Simulation summary

formula  system  method  remark  result
SiO2 on (001)-oriented silicon  at interface 1  HISS  one small model of the interface; the same calculation in HSE06 missed its lab check  VBM difference, Si minus amorphous SiO2 4.09 eV; conduction band offset, E_C(a-SiO2) − E_C(Si) 3.04 eV
monolayer MoSe2 on a polar monolayer of CuBiP2Se6  2×2 on 1×1 cells, the polar layer strained to fit, the polar layer's dipole away from MoSe2, which lies on its side without the Cu  HSE06 on r2SCAN+rVV10 geometries  not checked against measurements  valence band maximum of MoSe2 relative to that of the polar layer 0.656 eV; valence band edge E_v of MoSe2 referenced to the vacuum level beneath the polar layer -5.433 eV; CBM offset ΔE_CBM of MoSe2 referenced to the polar layer 0.352 eV; conduction-band minimum (CBM) energy of MoSe2, with the vacuum level below the polar layer set to zero -3.509 eV
a stack of amorphous La2O3 on amorphous HfO2  interface 2  HSE06  one small model of the interface; this method missed its lab check  VB offset (positive when the VBM of a-La2O3 lies above that of a-HfO2) 0.74 eV; conduction band offset (CBO) of amorphous HfO2 relative to amorphous La2O3, positive if the HfO2 CBM is higher 0.09 eV
stack of SiO2 on relaxed Si0.75Ge0.25(001)  at interface 2  TASK  one small model of the interface; the alloy is an ordered stand-in; the same calculation in HSE06 missed its lab check  VBM difference, Si0.75Ge0.25 minus amorphous SiO2 3.80 eV; conduction band offset (CBO) of amorphous SiO2 relative to Si0.75Ge0.25, positive if the amorphous SiO2 CBM is higher 3.76 eV
stack of HfO2/nitrided SiO2 on Si(001)  interface 4, the lower (001) face of Si against SiO2  r2SCAN  one small model of the interface; the same calculation in HSE06 missed its lab check  VBM difference, Si minus amorphous SiO2 3.35 eV; conduction band offset, E_C(a-SiO2) − E_C(Si) 2.25 eV
heterobilayer with BN on top of polar CuInP2Se6  commensurate √7×√7/1×1 stack, 19° relative rotation, matching strain applied to the polar layer, its dipole moment directed away from BN, which faces its copper-free side  rev-vdW-DF2 with spin-orbit coupling  not checked against measurements  valence band maximum of BN relative to that of the polar layer -0.155 eV; valence band edge E_v of BN referenced to the vacuum level beneath the polar layer -5.877 eV
stack of SiO2 on 3C-SiC(001)  at interface 2  HISS  one small model of the interface; the same calculation in HSE06 missed its lab check  valence band offset (VBM of 3C-SiC less that of amorphous SiO2) 2.42 eV; conduction band offset (CBM of amorphous SiO2 less that of 3C-SiC) 3.37 eV
monolayer GaSe on a polar monolayer of α-In2Se3-type Ga2Se3  1×1 on 1×1 cells, the polar layer strained to fit, the polar layer's dipole away from GaSe, which lies on its sixfold side  r2SCAN+rVV10  not checked against measurements  valence band maximum of GaSe relative to that of the polar layer 0.329 eV; valence band edge E_v of GaSe referenced to the vacuum level beneath the polar layer -4.698 eV; CBM offset ΔE_CBM of GaSe referenced to the polar layer 1.336 eV; conduction-band minimum (CBM) energy of GaSe, with the vacuum level below the polar layer set to zero -2.238 eV
a-HfO2/a-InGa3Zn2O8 interface system  at interface 2  TASK  one small model of the interface; the same calculation in HSE06 missed its lab check  VB offset (positive when the VBM of a-InGa3Zn2O8 lies above that of a-HfO2) 0.09 eV; conduction band offset (CBO) of amorphous HfO2 relative to amorphous InGa3Zn2O8, positive if the HfO2 CBM is higher 2.51 eV